Simulation summary

otherwise hydrogen-terminated Si(111) surface, band of the B-H stretch of BH3 bonded to Si (the lower in wavenumber of 2 such; one mode per cell) at the reacting site after the step B2H6(g) → BH3* + BH3(g) (at two neighbouring top atoms (bare Si and bare Si)), 1.2 nm² surface cell
functional: r2SCAN+rVV10
remark: the product may have lower forms
harm. freq.: 2235 cm^-1
anharmonic wavenumber ν̃_anh (Morse approximation): 2114 cm^-1
harmonic wavenumber after deuteration (H → D): 1622 cm^-1

Mo(110) covered by half a monolayer of O in 3-fold hollow sites with (2×1) periodicity, band of the C-H stretch of CH3 bonded to N (the higher in wavenumber of 2 such; one mode per cell) at the reacting site after the step SiMe3(NMe2) → SiMe3* + NMe2*, 1.1 nm² surface cell
functional: r2SCAN+rVV10
remark: such values missed their lab check in r2SCAN+rVV10; the product may have lower forms
harm. freq.: 2995 cm^-1
anharmonic wavenumber ν̃_anh (Morse approximation): 2836 cm^-1
harmonic wavenumber after deuteration (H → D): 2186 cm^-1

SiO2(101) (α-cristobalite, 4.9 NH2/nm²), band of the antisymmetric N-H stretch of NH2 bonded to Si (2 modes per cell) at the reacting site after the step N-H* + HfCl4 → N-HfCl3* + HCl, 1.6 nm² surface cell
functional: HSE06-D3(BJ)
remark: such values missed their lab check in r2SCAN+rVV10; one of several forms of this termination; the product may have lower forms
harmonic vibrational frequency (intensity-weighted average): 3609 cm^-1

a-InGaZnO4 terminated by OH at an areal density of 6.9 nm⁻², band of the bend of CH bonded to two C and O (mixed with the umbrella of CH3 bonded to C; 2 modes per cell) at the reacting site before the step O-AlMe(OiPr)* + H2O → O-Al(OH)(OiPr)* + CH4 (earlier: AlMe2(OiPr) monomer binds at O-H and loses Me as CH4), 1.2 nm² surface cell
functional: PBEsol
remark: such values missed their lab check in r2SCAN+rVV10; one small patch, and a learned potential made the glass
harmonic vibrational frequency (intensity-weighted average): 1310 cm^-1